When Ce2Co3Ni in R-3m, No. 166 is calculated with DFT (PBE), the cell volume per atom is 15 A^3/atom. When CaNiSi2 in Cmcm, No. 63 is calculated with DFT (PBE), the cell volume per atom is 17 A^3/atom. We ran r2SCAN+rVV10 on ScOI in Pmmn and found that its cell volume per atom is 23 A^3/atom. We ran r2SCAN meta-GGA on B3NaSi in R-3m, No. 166 and found that its cell volume per atom is 12 A^3/atom. When MnTiO4 in I41md is calculated with r2SCAN meta-GGA, the cell volume per atom is 10 A^3/atom. When Fe2ScSi3Ti2 in Cmcm, No. 63 is calculated with DFT (PBE), the cell volume per atom is 14 A^3/atom. When O5Sc2Tc in P1, No. 1 is calculated with r2SCAN meta-GGA, the cell volume per atom is 12 A^3/atom. When P2Ru2Zr in I4/mmm, No. 139 is calculated with r2SCAN meta-GGA, the cell volume per atom is 15 A^3/atom.